## hexagonal Ti4Al3 (P6_3/m, No. 176)
DFT-PBEsol results
enthalpy of formation: -0.34 eV/atom

## monoclinic Ca3Mg2Al7 (C2/m, No. 12)
PET-MAD-S 1.6 (machine-learned potential) results
enthalpy of formation: -0.25 eV/atom

## Sb4S3SeTe2 (R3m)
r2SCAN+D3(BJ) results
enthalpy of formation: -0.22 eV/atom

## monoclinic La3Al4GaSnO14 (C2, No. 5)
DFT-HSE06 results
enthalpy of formation: -3.07 eV/atom